Computed values

We ran ωB97M-V/SMD//B3LYP-D4 with no outer waters on the reaction [Bi(H₂O)₈]³⁺ + NH₂OH ⇌ [Bi(NH₂OH)(H₂O)₇]³⁺ + H₂O in aqueous solution (ligand, in any protonation state: hydroxylamine) (remark: this method missed its lab check; the method's mean absolute error on like measurements is 8.1 log units) and found that its lg K for complex formation at 25 °C is 3.2 and its standard Gibbs free energy change for the reaction at 25 °C is -18.1 kJ mol⁻¹.
We ran a collision-limit estimate on CCSD(T)//PBE0-D3(BJ) on the gas-phase reaction InH3(CO) → InH3 + CO (remark: not checked against measurements; at the collision or kT/h limit) and found that its common logarithm of an upper bound on the high-pressure-limit rate constant in s⁻¹ at 200 °C is 13.0 and its common logarithm of an upper bound on the high-pressure-limit rate constant in s⁻¹ at 300 °C is 13.1.
We ran r2SCAN+rVV10 on rescaled PBEsol geometries on the (3 2 -1) face of MoSi₂ (molybdenum disilicide) (C11b structure, unreconstructed, vicinal to (110), lowest-energy edge termination in PBEsol at midway chemical potentials, whose least coordinated atom is Si with 5 neighbours, stoichiometric) (remark: not checked against measurements) and found that its work function is 4.36 eV.
When an O atom (bonded to 4 In; 2.83 Å from the defect) at an O vacancy holding one H (charge +1; as H on metal; the missing O was bonded to 3 In; nearest metals In at 2.1 Å, In at 2.3 Å, In at 3.1 Å, In at 3.7 Å and In at 3.9 Å) in amorphous In2O3 is calculated with HSE06 on r2SCAN geometries (remark: such values missed their lab check; a learned potential made the glass; includes a lasting rearrangement of the glass), the ¹⁷O quadrupolar coupling constant C_Q is -2.17 MHz.
We ran DFT (PBEsol) on interstitial B at the coincidence interface of Al3Sc(111) with N-terminated WC-type TaN(0001) (one solute atom per 0.87 nm², matched at 1:4 surface cells, rotated by 0°, TaN strained by -1.6% and -1.6%) (remark: the same calculation in r2SCAN missed its lab check; an idealized interface, with no sites tried inside the TaN; the conductor would break within itself first; the fracture surfaces are metastable) and found that its Rice-Wang ΔW_sep per solute, solute retained on the cleaved Al₃Sc surface (< 0 embrittling) is -1.07 eV.
We ran r2SCAN-D4//ωB97X-D3(BJ) on the gas-phase dissociative ionization e⁻ + GeCl3(NEtMe) → GeCl3 + NEtMe⁺ (rearranged) + 2 e⁻ (remark: not checked against measurements) and found that its thermodynamic energy threshold E_thr at 0 K is 8.09 eV.
We ran one-shot HSE06 on r2SCAN+rVV10 orbitals and geometries on a free-standing (101) film of 6 cation layers cut from tetragonal (P42/nmc) HfO2 (indexed on a 3.6 × 3.6 × 5.2 Å cell, 1×2 cell, bare, doped with 2 Al for Hf and 1 O vacancy per 89 Å² cell, dopants in the middle layers) (remark: not checked against measurements; the doped film is only metastable) and found that its Al incorporation energy with corundum as the source and monoclinic HfO₂ as the sink is 0.754 eV per Al.
We ran DD-PBE0 on HSE06 geometries on a substitutional N atom in cubic diamond (carbon) (charge 0, spin 1/2, about C3v symmetry, nucleus: C with 3 C at 1.48 Å, with the most spin) and found that its carbon-13 contact hyperfine coupling is 183 MHz, its dipolar ¹³C hyperfine coupling constant T (A∥ = a_iso + 2T) is 67.1 MHz and its net unpaired spin inside the atomic Voronoi polyhedron is 0.562 electrons.
We ran rev-vdW-DF2 on HMe-amd adsorbed on Si-terminated MnP-type RhSi(011) (axes b < a < c) (HMe-amd: N,N'-dimethylacetamidine) and found that its shortest N–Si bond length between adsorbate and surface is 1.87 Å, its d_max(C-N) within the adsorbate is 1.47 Å and its adsorbate C–C bond length is 1.50 Å.
We ran DFT (r2SCAN) on O-vacancy defect near the interface of an amorphous Al₂O₃ film on amorphous InGaZnO₄ (1.4 Å into the amorphous Al2O3 from interface 2, total charge +2, reaction: H in the O vacancy + H on a nearby anion → the vacancy + H2) (remark: one path at one site in one model; the start differs between HSE06 and r2SCAN; the end differs between HSE06 and r2SCAN; only H's modes are counted, with one too many at the saddle; not checked against measurements) and found that its ZPE(TS) − ZPE(initial state), H isotope is -0.095 eV, its zero-point energy of the transition state minus that of the reactant state, with deuterium is -0.067 eV, its ΔZPE of the reverse barrier with hydrogen is 0.027 eV, its ZPVE correction to the reverse reaction barrier with D is 0.019 eV, its ZPE correction to the reaction energy (H) is -0.122 eV and its difference in zero-point energy between products and reactants, with deuterium is -0.086 eV.
When a Ga atom (bonded to 4 O at 1.89 Å) in amorphous multicomponent oxide with In, Ga and Zn cations in a mole ratio of 2:3:1 (quenched, defect-free, sample ID 1) is calculated with DFT (r2SCAN) (remark: such values missed their lab check; a learned potential made the glass), the ⁷¹Ga quadrupole coupling constant (C_Q) is -20.7 MHz and the electric field gradient asymmetry parameter is 0.23.
We ran LAK on r2SCAN geometries on hexagonal GaN (P63mc) in which S substitutes for 2.08% of the N (dopant concentration 9.2×10²⁰ cm⁻³) (neutral dopants on a regular lattice, r2SCAN cell of the dopant-free crystal, SOC off) (remark: the same calculation in HSE06 missed its lab check) and found that its Moss–Burstein shift from rigid-band filling of the pure host to the same electron concentration is 1.290 eV, its m*_e,opt of the undoped host in the RBA at matched carrier density is 0.420 m0 and its bare plasma energy for the same number of electrons in the rigid bands of the undoped host is 1.73 eV.
We ran r2SCAN-D4//ωB97X-D3(BJ) on the CBr₂ + H channel of gas-phase CHBr₂ dissociation (remark: not checked against measurements) and found that its dissociation energy at 0 K is 3.79 eV.
We ran rev-vdW-DF2 on atomic H adsorbed on Rh(111) precovered with 1.9 acac per nm² (1.57 nm² cell, acac: acetylacetonate) and found that its q_ads (Bader) is -0.18 e, its adsorption-induced work function change is 0.02 eV and its harmonic ν_max of the adsorbate is 1116 cm⁻¹.
When an O atom (bonded to 1 In and 2 Ga at 1.79 to 2.23 Å) in a-InGaZnO₄ cooled at a rate of 3 × 10¹² K/s (quenched, defect-free, sample ID 5) is calculated with LAK on r2SCAN geometries (remark: such values missed their lab check; a learned potential made the glass), the ¹⁷O quadrupolar coupling constant C_Q is 5.10 MHz.
We ran transition-state theory on rev-vdW-DF2//r2SCAN+rVV10 on the reaction HfCl4 → HfCl3* + Cl* at a full inhibitor layer of 1-hexyne (bound by BuCCH → C6H9* + ½ H2; 6.3 per nm²), less one molecule per cell, on bare Ru(0001) slab (cell footprint 1.57 nm², gas pressure set to 10 Pa) (remark: not checked against measurements; from a constrained structure, not a true saddle; the product can fall back, so it assumes a further step that takes 1 s; the top may be a constrained point on the way into the layer; with estimated vibrations) and found that its log₁₀ of the net reaction rate per surface site (s⁻¹) at 150 °C, side reactions ignored is -26.7, its log₁₀ of the net reaction rate per surface site (s⁻¹) at 250 °C, side reactions ignored is -24.1 and its log₁₀ of the net reaction rate per surface site (s⁻¹) at 350 °C, side reactions ignored is -22.3.
When a single Ge dopant replacing a host atom 3.0 Å under the Mo(100) surface is calculated with rev-vdW-DF2, the vertical position of Ge above the clean surface's outermost atoms is -3.08 Å, the distance of Ge from the ideal lattice position is 0.05 Å, the Ge–Mo NN distance is 2.71 Å, the Bader effective charge of Ge is -0.40 e and the maximum host-atom displacement is 0.17 Å.
We ran transition-state theory on optB88-vdW//r2SCAN+rVV10 on the reaction O-H* + HfCl4 → O-HfCl3* + HCl at a full inhibitor layer of acetylacetone (enol) (bound by Hacac + OH* → C5H7O2* + H2O; 3.3 per nm²) on amorphous HfO₂ with 6.7×10¹⁴ OH/cm² (cell footprint 1.19 nm², gas pressure set to 10 Pa) (remark: not checked against measurements; from a constrained structure, not a true saddle; one patch of a glass that a learned potential made; the top may be a constrained point on the way into the layer; with estimated vibrations) and found that its log₁₀ of the net reaction rate per surface site (s⁻¹) at 150 °C, side reactions ignored is -5.5, its log₁₀ of the net reaction rate per surface site (s⁻¹) at 250 °C, side reactions ignored is -4.8 and its log₁₀ of the net reaction rate per surface site (s⁻¹) at 350 °C, side reactions ignored is -4.2.
When a Zn atom (bonded to 4 O at 1.92 to 2.04 Å) in amorphous multicomponent oxide with In, Ga and Zn cations in a mole ratio of 1:3:6 (quenched, defect-free, sample ID 1) is calculated with LAK on r2SCAN geometries (remark: such values missed their lab check; a learned potential made the glass), the ⁶⁷Zn C_Q is 22.1 MHz.
We ran scalar-relativistic LDA on the indium–tantalum neutral-atom pair in isolation (energies in the center-of-mass system, classical scattering by the repulsive branch of the lowest state identified) (remark: not checked against measurements) and found that its momentum-transfer cross section at 100 eV is 5.39 Å², its momentum-transfer cross section at 300 eV is 3.48 Å², its momentum-transfer cross section at 1000 eV is 2.02 Å² and its momentum-transfer cross section at 3000 eV is 1.14 Å².
We ran r2SCAN + SOC + Boltzmann transport with a constant mean free path on HfAu₃ (Pmmn) (r2SCAN cell and atomic positions, with b > c > a) (remark: the same calculation in r2SCAN missed its lab check; a component's sign depends on the scattering that is assumed; so anisotropic that a polycrystal's value can lie far from the mean) and found that its 295 K ordinary Hall coeff. (low field, B along a, − for electrons, + for holes) is -1.73 ×10⁻¹⁰ m³/C, its ordinary R_H at 295 K (H ∥ b, low-field limit, negative if electron-like) is 0.242 ×10⁻¹⁰ m³/C, its low-field ordinary Hall coefficient R_H at 295 K for B ∥ c is 0.384 ×10⁻¹⁰ m³/C and its directionally averaged low-field Hall coefficient R_0 at T = 295 K is -0.368 ×10⁻¹⁰ m³/C.
We ran DFT (r2SCAN) on oxygen vacancy in amorphous In–Ga–Zn–O (In:Ga:Zn = 4:2:3) (168-atom supercell, sample 4) (remark: a learned potential made the glass; not checked against measurements) and found that its arithmetic mean of the locally relaxed energies at all O sites, relative to the lowest-energy form found, at charge +2 is 1.45 eV and its standard deviation of the energy over all O sites at charge +2, each only locally relaxed is 0.72 eV.
We ran DFT (r2SCAN) on B trapped at a vacancy of Ni in Ni3Al (Pm-3m) (B next to 5 Ni) (remark: run without spin, though r2SCAN would give the crystal moments) and found that its net Bader charge of boron is -0.13 e and its volume of the B atom's Bader basin is 8.3 Å^3.
We ran B2GP-PLYP-D3(BJ)//ωB97X-D3(BJ) on the gas-phase ion-pair formation e⁻ + InH3(NHMe2) → InH3⁻ + HNMe2⁺ + e⁻ (remark: not checked against measurements) and found that its thermodynamic energy threshold E_thr at 0 K is 8.64 eV.
We ran r2SCAN+rVV10 on the reaction Si-O + HCl → Si-Cl + H-O of one molecule with one Si-O bond in amorphous phosphosilicate with a 1:8 phosphorus-to-silicon atom ratio (represented by Si₃₂P₄O₇₄) (product of attack on Si with 4 O ligands, at one bond of length 1.63 Å selected for a low TS, leaving O attached to 2 Si at 127° relative to the bond) (remark: the glass is a bond-switching model) and found that its Si–O distance (attacked atom to leaving atom) is 2.73 Å, its distance between the attacked Si and the Cl of the molecule is 2.07 Å, its separation between the incoming molecule's Cl and the transferred H is 2.27 Å and its r(leaving O···transferred H) is 0.97 Å.
When the reaction Si-O + H2O → Si-OH + H-O of one molecule with one Si-O bond in methylated silica glass (SiCOH) with three Si atoms for every two methyl groups (simulation cell Si₂₇C₁₈O₄₅H₅₄) (at a typical Si–O–Si linkage of 150°, breaking bond 1.62 Å, target Si bonded to 3 O and 1 C, leaving O to 2 Si) is calculated with r2SCAN on r2SCAN+rVV10 geometries (remark: the same calculation in r2SCAN+rVV10 missed its lab check on reaction energies; the glass is a bond-switching model), the net reaction energy E_rxn (reference: molecule in vacuum and empty glass matrix, negative values favorable) is 0.23 eV.
We ran rev-vdW-DF2 on the band of the Si-Cl stretch of Cl bonded to Si (mixed with the motion of the slab's own bonds; one mode per cell) at the reacting site before the step Cl* + H* → HCl(g) (at two bonded surface atoms (Si-Cl and Ge-H)) on otherwise H-covered Si(110) (1.3 nm² cell) and found that its harmonic frequency is 487 cm⁻¹.
We ran ωB97X-D3(BJ) on the saddle point for the gas-phase WCl₆ + HCOOH → W(HCOO)Cl₅ + HCl protonolysis reaction (singlet reaction channel) and found that its W-Cl distance (breaking bond) is 2.94 Å, its Mayer bond order of the breaking W–Cl bond is 0.41, its H-O distance (breaking bond) is 1.48 Å, its Mayer bond order of the breaking H–O bond is 0.20, its d(W–O) of the forming bond is 1.98 Å and its MBO(W···O) for the bond being formed is 0.79.
When the reaction O-H* + (O)2WF4* → (O)3WF3* + HF (later ligand exchange; following O-H* + WF6 → O-WF5* + HF and then O-H* + O-WF5* → (O)2WF4* + HF; the grafted W is bonded to two O of the surface) on a-SiO₂ surface, OH coverage 4.1 nm⁻² (surface supercell of 1.45 nm²) is calculated with ωB97M-V//r2SCAN+rVV10 (remark: not checked against measurements; may be largely strain; one patch of a glass that a learned potential made), the reaction energy with products at infinite separation is 1.08 eV and the ΔE(ads. products), pre-desorption reaction energy is 1.92 eV.
We ran hybrid DFT (HSE06) on a regular As-As bond with added F near the interface of Al2O3 on As-terminated In0.5Ga0.5As(001) (1.2 Å into the In0.5Ga0.5As from interface 1, the upper As-terminated (001) face of In0.5Ga0.5As against Al2O3) (remark: one site in one model; the passivant doesn't stay bonded at the defect; includes a wider rearrangement of the stack; not checked against measurements) and found that its binding energy E_b referenced to an isolated F atom, positive for a bound state, with the defect charge unchanged at +1 is 4.34 eV, its binding energy E_b referenced to an isolated F atom, positive for a bound state, with the defect charge unchanged at 0 is 4.75 eV, its binding energy relative to an isolated F atom (positive if bound) with the Fermi level at the valence band maximum of In₀.₅Ga₀.₅As is 4.85 eV, its E_bind(F) (isolated-atom reference, exothermic positive, E_F at midgap of In₀.₅Ga₀.₅As) is 5.11 eV and its F binding energy E_b (free-atom reference, positive if bound, E_F at the In₀.₅Ga₀.₅As CBM) is 5.37 eV.
When a neutral Al atom on In's site in InP(001)-2×2:H (each dimer carrying one hydrogen atom, supercell area 1.39 nm²) is calculated with r2SCAN+rVV10, the avg. Al-host bond length (Al in atomic layer 2) is 2.42 Å, the mean length of the Al atom's bonds to the host (in the fourth atomic layer) is 2.37 Å, the mean distance from aluminum in the sixth atomic layer to its bonded host neighbours is 2.39 Å, the mean length of the Al atom's bonds to the host (in the eighth atomic layer) is 2.38 Å and the mean length of the Al atom's bonds to the host (in the tenth atomic layer) is 2.40 Å.
When a Ga atom (bonded to 5 O; 3.13 Å from the defect) at an O vacancy holding two H (charge 0; as two H on metals; the missing O was bonded to 3 In and 1 Ga; nearest metals Ga at 1.9 Å, In at 2.2 Å, In at 2.3 Å, In at 2.5 Å and In at 3.4 Å) in amorphous In-Ga oxide (In:Ga = 2:1) is calculated with DFT (r2SCAN) (remark: not checked against measurements; a learned potential made the glass; with the core hole its sign may differ), the ΔE_B(Ga 1s, initial state) with respect to the pristine-film Ga average is -0.13 eV and the initial-state chemical shift of the Ga 1s XPS binding energy from the same atom's defect-free value is 0.07 eV.